Calculated properties

We ran DFT-PBEsol on CdZn2Co6Si3 in Cmmm and found that its electronic density of states near the Fermi level (within about 0.4 eV) is 0.588 states/eV per atom.
When Ga5Ir2 in C2/c (uniaxial strain ε = -2% along [010]) is calculated with DFT-r2SCAN, the electronic density of states near the Fermi level (within about 0.4 eV) is 0.167 states/eV per atom, the strain energy is 3.847 meV atom⁻¹ and the axial stress under uniaxial loading (tensile positive) is -3.804 GPa.
When ordered Ta1.5Nb0.5Ru in P-1 is calculated with DFT-HSE06 (remark: doubtful: the cells may differ in a second way, such as a distortion that only some of them made, so their differences needn't come from the stated change), the electronic density of states near the Fermi level (within about 0.4 eV) is 0.545 states/eV per atom.
We ran DFT-PBEsol on SnHg5S3Te3 in Cm and found that its electronic density of states near the Fermi level (within about 0.4 eV) is 0.315 states/eV per atom.
We ran DFT (LDA) on Al2Co8MoTa in P3m1 and found that its electronic density of states near the Fermi level (within about 0.4 eV) is 1.337 states/eV per atom, its spin polarization near E_F is -4.51 % and its maximum spin magnetic moment on a single atom is 0.495 μ_B.
When SnCuPd2 in Pmma is calculated with MS0, the electronic density of states near the Fermi level (within about 0.4 eV) is 0.435 states/eV per atom.
We ran DFT-PBEsol on Co21Mn2B6 in Fm-3m and found that its electronic density of states near the Fermi level (within about 0.4 eV) is 1.226 states/eV per atom, its spin polarization near E_F is -19.64 % and its maximum spin magnetic moment on a single atom is 2.333 μ_B.
When Bi6GeTe3Se2 in C2/m is calculated with DFT-PBEsol, the electronic density of states near the Fermi level (within about 0.4 eV) is 0.503 states/eV per atom.
We ran rev-vdW-DF2 on Ge3Bi2Se6 in R3m (at 2 GPa) and found that its electronic density of states near the Fermi level (within about 0.4 eV) is 0.220 states/eV per atom.
We ran DFT-r2SCAN on Ni8AuRhV2 in P-4m2 and found that its electronic density of states near the Fermi level (within about 0.4 eV) is 1.003 states/eV per atom.
When In3Pu in P4/mmm is calculated with DFT-HSE06 (remark: not the ground state), the electronic density of states near the Fermi level (within about 0.4 eV) is 0.410 states/eV per atom and the maximum spin magnetic moment on a single atom is 4.971 μ_B.
We ran DFT-PBEsol on Lu9Al3SO2 in P-3m1 and found that its electronic density of states near the Fermi level (within about 0.4 eV) is 0.622 states/eV per atom, its G_VRH is 43.97 GPa, its Hill Young's modulus E_H is 113.5 GPa, its elastic constant C11 is 146.7 GPa, its elastic constant C12 is 58.65 GPa and its elastic constant C13 is 66.63 GPa.
We ran DFT-PBEsol on Al6NbTi in Cmme (at a pressure of 8 GPa) and found that its electronic density of states near the Fermi level (within about 0.4 eV) is 0.298 states/eV per atom.
We ran MS1 on Sn3Mg in P4/mmm and found that its electronic density of states near the Fermi level (within about 0.4 eV) is 0.453 states/eV per atom.
When TaMo2VSe8 in P3m1 (uniaxial strain ε = +1.5% along [11-20]) is calculated with rev-vdW-DF2, the electronic density of states near the Fermi level (within about 0.4 eV) is 0.325 states/eV per atom, the spin polarization near E_F is -10.59 %, the maximum spin magnetic moment on a single atom is 0.870 μ_B, the strain energy is 1.990 meV atom⁻¹ and the axial stress under uniaxial loading (tensile positive) is 2.059 GPa.
We ran DFT-PBEsol on CrFe6Ge6 in P6/mmm and found that its electronic density of states near the Fermi level (within about 0.4 eV) is 0.896 states/eV per atom, its spin polarization near E_F is -26.26 % and its maximum spin magnetic moment on a single atom is 2.977 μ_B.
We ran rev-vdW-DF2 on AlBNSb in P3m1 (at a pressure of 6 GPa) and found that its electronic density of states near the Fermi level (within about 0.4 eV) is 0.155 states/eV per atom.
We ran DFT (LDA) on Ni12Hf2Si7 in P-3 and found that its electronic density of states near the Fermi level (within about 0.4 eV) is 0.503 states/eV per atom.
When MoWCr10 in P-1 is calculated with HISS, the electronic density of states near the Fermi level (within about 0.4 eV) is 0.398 states/eV per atom.
When HfRu6Ge4 in P-6m2 is calculated with vdW-DF2, the electronic density of states near the Fermi level (within about 0.4 eV) is 1.107 states/eV per atom.
When In6AsSb5 in Pmmm is calculated with DFT-r2SCAN, the electronic density of states near the Fermi level (within about 0.4 eV) is 0.480 states/eV per atom.
We ran DFT (LDA) on ordered Sc4As0.5P0.5Bi3 in Immm (-1% equibiaxial strain in (100)) and found that its electronic density of states near the Fermi level (within about 0.4 eV) is 0.273 states/eV per atom.
We ran DFT-PBEsol on B13O2 in R-3m (remark: doubtful: the average over energy may be far from the value at the Fermi level itself, and can even change the other way) and found that its electronic density of states near the Fermi level (within about 0.4 eV) is 0.177 states/eV per atom.
When NiMn5Fe6 in Immm (using the Fe6Pt5Ni cell parameters) is calculated with DFT-PBEsol (remark: doubtful: the run may have ended in a false, metastable or unconverged electronic or spin state), the electronic density of states near the Fermi level (within about 0.4 eV) is 1.692 states/eV per atom, the spin polarization near E_F is -5.29 % and the maximum spin magnetic moment on a single atom is 3.124 μ_B.